First-principles data

According to SevenNet-0 (machine-learned potential), Al$_3$InP$_2$Sb$_2$ (space group Cm, no. 8) (biaxial ε$_∥$ = +1%, (001) plane) (remark: without LO-TO splitting) has a highest optical phonon frequency at Γ of 383 cm^-1.

At the HSE level, HfZrSi (space group P4/nmm) (on the lattice of HfTiSi) shows a DOS near E$_F$ (about ±0.2 eV) of 0.383 states/eV per atom.

According to GGA-PBEsol, Be3HgTe4 (space group P-43m) (-1.5% biaxial strain in the (110) plane) (remark: doubtful) has a one-third of the trace of the high-frequency dielectric tensor of 9.418 and a n$_∞$ (orientational average) of 3.069.

At the TPSSh level, Al$_3$GaTe$_6$ (aluminum gallium telluride) (space group P1, no. 1) shows a computed band gap of 1.10 eV.

According to LAK, Al$_2$GaP$_2$N (space group Imm2, no. 44) has a V/N of 17.1 A^3/atom.

According to r²SCAN, Cs2K2H3Br (space group Pmmm) has an average electron effective mass of 0.81 mₑ.

According to HSE, NiCo2Ge2 (space group P3m1) has a DOS near E$_F$ (about ±0.2 eV) of 0.274 states/eV per atom, a G$_{VRH}$ of 78.06 GPa, a Young's modulus (Voigt–Reuss–Hill average) of 206.1 GPa, an elastic constant C$_{11}$ of 322.1 GPa, an elastic constant C$_{12}$ of 188.1 GPa and an elastic constant C$_{13}$ of 79.48 GPa.

At the r²SCAN level, Ba2RuZnO6 (space group Fm-3m) (remark: not the ground state) shows a density of 6.794 g/cm3, a mean nearest-neighbour (NN) spacing of 2.131 Å, a unit-cell parameter a of 8.068 Å and a mean distance d$_{avg}$ of the 12 nearest atoms from the Ba site of 2.854 Å.

According to PET-MAD-S 1.6+D3(BJ) (machine-learned potential), WSTe (space group R3m, no. 160) has a mean phonon thermal conductivity κ$_{ph}$ at a temperature of 300 K of 20.77 W/m-K, a κ$_{ph}$(300 K) perpendicular to the c axis of 30.26 W/m-K, a κ$_L$ along the c axis at 300 K of 1.802 W/m-K and an isotopically pure lattice thermal conductivity κ$_{pure}$ at 300 K, averaged over x, y and z of 21.82 W/m-K.

At the SevenNet-l3i5 (machine-learned potential) level, GaBiSe$_4$ (gallium bismuth selenide) (space group Cmmm, no. 65) shows a formation energy of -0.07 eV per atom.

At the PET-OMAD-S+D3(BJ) (machine-learned potential) level, Cs$_2$RbRhCl$_6$ (cesium rubidium rhodium chloride) (space group Fm$\bar{3}$m, no. 225) (under +1.5% shear between [110] and [001]) shows an energy relative to the unstrained structure of 0.073 meV per atom and a shearing stress of 0.058 GPa.

In experiments on unstrained MnAl (τ, P4/mmm), the ordered moment is 1.94 μB (for Mn). At the r²SCAN+SOC level, tau-MnAl (space group P4/mmm) (+1% uniaxial strain along [100], other dimensions held) shows a DOS near E$_F$ (about ±0.2 eV) of 0.525 states/eV per atom, a maximum atom-resolved spin moment of 2.861 μB and a maximum absolute site-resolved orbital moment m$_{orb}$ of 0.013 μB.

At the HISS level, AgAuSn$_4$Bi$_6$ intermetallic (space group P1, no. 1) shows a computed band gap of 0.00 eV.

At the HSE level, CaVZnF6 (space group P312) (+2.4% biaxial strain in the (0001) plane) shows a softest optical mode frequency at q = 0 (negative if unstable) of 120.7 cm^-1.

According to HSE, ZrSi2 (space group Cmcm) (+3% uniaxial strain along [100], other dimensions held) (remark: without LO-TO splitting) has a highest optical phonon frequency at Γ of 434 cm^-1.

At the PET-OMAD-S (machine-learned potential) level, InGeTe2 (space group R-3m) (+3% biaxial strain in the (0001) plane, other dimensions held) shows a softest optical mode frequency at q = 0 (negative if unstable) of 41.56 cm^-1.

According to HSE, BaCa$_4$Cd intermetallic (space group P4/mmm, no. 123) (biaxial ε$_∥$ = -3%, (001) plane) (remark: doubtful) has an energy relative to the unstrained structure of 2.456 meV per atom.

At the GAM level, Na$_2$KPO$_3$S (space group Cm, no. 8) (remark: doubtful: it includes the strain energy of another functional's geometry) shows a formation energy of -1.77 eV per atom.

At the HSE level, MoSiC$_2$ (space group P6$_3$mc, no. 186) shows a DOS near E$_F$ (about ±0.2 eV) of 0.216 states/eV per atom.

According to GGA-PBEsol, Ag$_2$Ge$_2$Si$_2$As$_5$P (space group P1, no. 1) has a V/N of 22.3 A^3/atom.

According to mBEEF, Rb2HfCl2I4 (space group C2/m) (remark: doubtful: it includes the strain energy of another functional's geometry) has a formation energy of -1.71 eV per atom.

According to PET-OMat-S (machine-learned potential), Li2MgI4 (space group C2/m) (remark: without LO-TO splitting) has a highest optical phonon frequency at Γ of 304 cm^-1.

In the lab, unstrained Ag (Fm-3m) shows a plasma energy of 9.02 eV (Drude fit to optical data), a plasma energy of 9.2 eV (optical constants) and a plasma energy of 9 eV (approximate, Drude plasma energy). At the v2-sregTM level, Ag (under uniaxial strain of +1.6% in the [111] direction, other dimensions fixed) shows a DOS near E$_F$ (about ±0.2 eV) of 0.272 states/eV per atom, an average v$_F$ of 13.94 10⁵ m/s, an isotropically averaged Drude plasma energy of 8.994 eV, an intraband plasma frequency ω$_p$ (E ∥ ab) of 9.012 eV, a Drude plasma energy ħω_p along the c axis of 8.957 eV and a ρ$_{0λ}$ averaged over transport directions of 8.653 10⁻¹⁶ Ω m².

According to PET-OMAD-S (machine-learned potential), YIn$_4$GaN$_6$ (yttrium indium gallium nitride) (space group C2/m, no. 12) has a softest optical mode frequency at q = 0 (negative if unstable) of -46.41 cm^-1.

According to GGA-PBEsol, HfTaNbC$_3$ (hafnium tantalum niobium carbide) (space group P3m1, no. 156) (+2.4% biaxial strain in (11$\bar{2}$0), no Poisson relaxation) has a computed band gap of 0.00 eV.

At the GGA-PBEsol level, Nb$_3$Se (niobium selenide) (space group Pm$\bar{3}$n, no. 223) shows a softest optical mode frequency at q = 0 (negative if unstable) of 110.5 cm^-1.

At the HSE level, Rb$_2$Te$_5$ (rubidium telluride) (space group C2/m, no. 12) shows a computed minimum direct energy gap of 1.223 eV.

At the GGA-PBEsol level, Rb5K3S4 (space group Pm) shows a transverse elastic wave velocity in the polycrystal of 1.584 km s⁻¹ and a θ$_D$ from the mean sound velocity of 165.4 K.

According to HSE, ZnCaLi$_2$Rb$_2$Se$_4$ (space group C222, no. 21) (under +1.12% shear between [010] and [001]) has a computed band gap of 3.04 eV.

According to TASK, ZrSrO$_2$Se (space group P4mm, no. 99) has an average electron effective mass of 0.50 mₑ.

According to HSE, Be$_5$MgS$_2$Te$_4$ (space group P3m1, no. 156) (uniaxial [0001] strain of +3%) (remark: without LO-TO splitting) has a highest optical phonon frequency at Γ of 589 cm^-1.

According to HSE, AuCuTlRbI$_4$ (space group C2, no. 5) (uniaxial [100] strain of -0.5%) has a unit-cell parameter a of 12.12 Å, a lattice constant b of 9.083 Å, a lattice parameter c of 8.458 Å, a density of 5.155 g/cm3, a mean nearest-neighbour (NN) spacing of 2.788 Å and a shortest Cu–X distance (X in the first shell) of 2.463 Å.